First-principles data

Calculations on a Cl atom (in Cl2Si; bonded to Si) of the adsorbed product of the step SiCl3* → SiCl2* + Cl* (earlier: Si2Cl6 dissociates at its bond to SiCl3; SiCl3 = trichlorosilyl) on pristine monoclinic HfO2(-111) (θ = 0.76 nm⁻²) with HSE06 ΔSCF on r²SCAN+rVV10 geometries (remark: not checked against measurements; the product may have lower forms) yield an EB(Cl 2p3/2) − EB(Cl 2p3/2, Cl bonded to Si in Si2Cl6 gas) of -1.14 eV.
Calculations on the aqueous cleavage of the Si-C bond of Si(OH)3-CH2F (a cluster model of a low-k film, as made or after a plasma) by OH⁻ (3 further explicit waters, etchant at 1 mol/L, associative path) with B3LYP-D4/C-PCM (remark: this method missed its lab check) yield a free-energy increase ΔG at 25 °C between the two states identified by ωB97M-V as setting the barrier of 128.9 kJ/mol.
With PBE0-D3(BJ)/SMD//B3LYP-D4, we obtain for the aqueous cleavage of the Ge-Ge bond of Ge(GeH3)(OH)2-GeH3 (a cluster model of germanium) by water (1 further explicit water, in pure water, direct path with no adduct) (remark: this method missed its lab check; the change with temperature is unreliable; ωB97M-V's barriers for Ge and SiGe are far above those from measured etch rates) a log10 of the reaction rate per bond in 1/s from the Eyring equation for pure water at 80 °C of -10.7 and a log10 of the reaction rate per bond in 1/s from the Eyring equation for pure water at 160 °C of -7.6.
With r²SCAN, we obtain for argon at an interstitial site (Ar_i) in Al1 N2 Ti1 (I4_1/amd) (most stable site, Ar takes a site of N and pushes that atom out, Ar next to 3 Al and 5 N and 3 Ti, host N displaced off the lattice sites, Ar taken from Ar gas) (remark: not checked against measurements; the small cell strains the interstitial, raising its energy) an E_sol (no ZPE) of 14.26 eV and a dissolution energy including zero-point vibrational energy of 14.31 eV.
With HSE06 ΔSCF on r²SCAN geometries, we obtain for an In atom (with a share of the trapped electrons; neighbours O at 2.11, 2.22 and 2.27 Å; nearest metal Zn at 2.72 Å; 1.88 Å from the defect) at an O vacancy holding one H (charge -1; as H on metal; the missing O was bonded to 3 In and 1 Zn; nearest metals Zn at 1.8 Å, In at 1.9 Å, Zn at 2.0 Å, In at 2.8 Å and In at 3.7 Å) in amorphous In-Zn oxide (In:Zn = 1:3) (remark: not checked against measurements; a learned potential made the glass; it may ionize in a larger cell; metals trap two of the electrons, and in HSE06 such forms are almost never as stable as charge +1; includes a lasting rearrangement of the glass; without the cell's charged background, about 0.2 eV higher per unit of positive charge) an In 3d binding energy relative to the average for indium in the defect-free film of -0.05 eV.
Calculations on a Cl atom (in ClH2Si; bonded to Si) of reacted SiH2Cl2 (split into ClH2Si (on O) and Cl (on Al)) on α-Al2O3 with a hydroxylated (1-102) facet carrying terminal OH at 4.1 nm⁻² and bridged OH at 4.1 nm⁻² (θ = 0.82 nm⁻²) with PBEsol ΔSCF on r²SCAN+rVV10 geometries (remark: not checked against measurements; other products may be lower) yield an EB(Cl 2p3/2) − EB(Cl 2p3/2, Cl bonded to Si in SiH2Cl2 gas) of -0.58 eV.
With r²SCAN+rVV10 on rev-vdW-DF2 geometries, we obtain for an ordered monolayer of the thiol C11H22S (R-SH → RS* + ½ H2, R = undec-10-enyl) on bare (111)-oriented aluminum surface (remark: this kind of calculation missed its lab check) a grafting density giving the lowest per-molecule energy (of 3.63, 4.15 and 4.84) of 3.63 molecules/nm².
With rev-vdW-DF2, we obtain for SiH3Cl adsorbed on the Si-terminated Mo3Si(110) surface precovered with 8.9 Si atoms/nm² (slab area 1.35 × 10⁻¹⁴ cm² per cell) an adsorbate Si–H bond length of 1.49 Å and an adsorbate Si–Cl bond length of 2.08 Å.
Calculations on dissolved Rh in NbSi2 (P6222) (rich limits set by the pure elements or spontaneous vacancies, ignoring other compounds) with optB86b-vdW on r²SCAN geometries (remark: the same calculation in r2SCAN missed its lab check; this route is in doubt) yield an equilibrium Ea for Nb-vacancy-assisted diffusion from the ground-state site, Nb-rich of 8.75 eV and an activation energy for Nb-vacancy-mediated diffusion at equilibrium under Si-rich conditions, referenced to the most stable site of 6.47 eV.
With ωB97X-D3(BJ), we obtain for the gas-phase silyl-transfer TS leading from the reactants Co(CH2CHCH2)(CO)3 and Si2Cl6 to the products Co(SiCl3)(CO)3 and SiCl3CH2CHCH2 (singlet pathway) a length of the developing silicon–carbon bond of 1.90 Å and a Mayer bond order of the incipient Si···C bond of 1.03.
Calculations on boron interstitial migration in O2 Ru1 (P4_2/mnm) with r²SCAN+rVV10 on rescaled r²SCAN geometries (remark: not checked against measurements; run without spin, though r2SCAN would give the crystal moments) yield a diffusion barrier along [001] without ZPE correction of 1.37 eV and an activation energy for migration parallel to [001] including r2SCAN zero-point energy of 1.33 eV.
Calculations on the etch step (*Ge)(*GeH)2GeF + HF(g) + H2O(g) → (*GeH)2GeF2 + *GeH + H2O(g) (HF breaking the Ge-Ge back bond, with H2O as the proton's relay) on H-Ge(110) surface with each top Ge atom singly terminated (simulation box with 1.36 nm² in-plane area) with r²SCAN+rVV10 (remark: not checked against measurements) yield a ΔE_ads of the co-adsorbed reactant pair (negative if favorable) of -0.95 eV, a net energy change from isolated reactants to isolated products of -0.05 eV, an energy change on forming the adsorbed products from the separated reactants of -0.17 eV and an E_des of the gaseous product of 0.12 eV.
Calculations on (111)-oriented polar orthorhombic Hf0.5Zr0.5O2 (space group Pca2_1) between short-circuited (0001)-oriented ruthenium electrodes (6 cation planes thick, ordered alloy, hcp Ru strained to fit the film, abrupt single-domain model, polarization counted from cubic fluorite, with W in place of the metal of the electrode's first plane at its top interface) with LDA on r²SCAN+rVV10 geometries (remark: not checked against measurements) yield a difference in average electron barrier height of the two interfaces (polarization up minus down) of -0.26 eV and an energy difference between polarization states (up minus down) of 0.03 J m-2.
Calculations on a single Co adatom on Zr-substituted Cu(111) (Zr in 1/4 of the top layer) with r²SCAN+rVV10 (remark: the adatom is metastable, as it's lower once it enters or rearranges the surface; functionals disagree on its spin; the added element's arrangement is assumed) yield an adatom–Cu bond length (shortest) at the most stable site of 2.40 Å, a height above the topmost atom of the clean surface at the most stable adsorption site of 1.18 Å, a Bader charge in the ground-state adsorption site of -0.33 e and an absolute Hirshfeld spin moment of the adatom at its most stable site of 2.04 μB.
With r²SCAN with half a core hole, we obtain for an O atom (neighbours Zn at 1.94 Å (which has 4 O), In at 2.17 Å (5 O), In at 2.28 Å (5 O), In at 2.33 Å (5 O)) in amorphous In-Zn oxide (In:Zn = 2:1) (defect-free, quenched sample 3, 1 eV broadening, energy scale calibrated to ZnO's measured peak) (remark: not checked against measurements; a learned potential made the glass) a peak absorption cross section at the oxygen K edge (1st peak out of 4) of 0.99 Mb, a X-ray absorption cross-section σ at the 2nd of 4 O K-edge peaks of 0.97 Mb, an absolute height of the 3rd of 4 oxygen K-edge absorption peaks of 0.72 Mb and a peak absorption cross section σ_peak at the oxygen K edge (4th peak out of 4) of 0.70 Mb.
Calculations on a lone Ta adatom at a step of Pt(100) whose edge runs along a close-packed row with transition-state theory on r²SCAN+rVV10 (remark: this method missed its lab check on barriers; the adatom is metastable, as it's lower once it enters or rearranges the surface; the program warned about an electronic state) yield an intralayer hop rate per path on the terrace, 25 °C of 9.5e-25 s⁻¹, an intralayer hop rate per path on the terrace, 100 °C of 2e-17 s⁻¹, an intralayer hop rate per path on the terrace, 250 °C of 4.6e-09 s⁻¹ and an intralayer hop rate per path on the terrace, 400 °C of 0.00019 s⁻¹.